When the (010) facet of C4 K1 Y1 (C2/m, No. 12) (7.7 Å thick film) is calculated with DFT (LDA), the CBM depth below vacuum is 3.42 eV.
When a two-dimensional structure of In3 S1 Te2 is calculated with r2SCAN+D4 (remark: doubtful), the CBM depth below vacuum is 4.21 eV.
We ran HSEsol on the (11-20) facet of C1 Ge2 Si2 Sn1 (P3m1, No. 156) (7.6 Å thick film) and found that its CBM depth below vacuum is 4.57 eV.
We ran SCAN on the (110) facet of rutile tin dioxide (16.8 Å thick film) and found that its CBM depth below vacuum is 6.67 eV. Experimentally, SnO2 (P42/mnm) has an electron affinity of 4.3 eV.
We ran r2SCAN+rVV10 on a two-dimensional structure of Ga1 In1 S1 Se1 (R3m, No. 160) (3 layers thick) (remark: doubtful) and found that its CBM depth below vacuum is 4.51 eV.
We ran HSE06@PBE on a two-dimensional structure of Sb2 Se2 Te1 (R3m, No. 160) (2 layers thick) (remark: doubtful) and found that its CBM depth below vacuum is 4.93 eV.
We ran revPBE+D3(BJ) on the (111) facet of gray tin (tin) (H-capped slab of thickness 11.3 Å) and found that its CBM depth below vacuum is 4.36 eV.
When a two-dimensional structure of C1 Pb1 S1 Si1 (R3m, No. 160) (layer number N = 1) is calculated with HSEsol (remark: doubtful), the CBM depth below vacuum is 3.76 eV.
We ran DFT-PBE on a two-dimensional structure of ordered WSe1.75S0.25 (remark: doubtful) and found that its CBM depth below vacuum is 3.51 eV.
When the (010) facet of ordered Mg0.25Zn0.75O (Cm, No. 8) (6.5 Å thick film) is calculated with DFT-PBEsol, the CBM depth below vacuum is 4.10 eV.
We ran DFT-PBEsol on the (110) facet of orthorhombic tridymite (silica) (C2221, No. 20) (13.1 Å thick film) and found that its CBM depth below vacuum is 4.83 eV. In the lab, SiO2 (amorphous) shows an electron affinity of 0.9 eV (300 K, approximate).
When a sheet of Bi3SbSe4Te2 is calculated with DFT-PBE, the CBM depth below vacuum is 4.84 eV.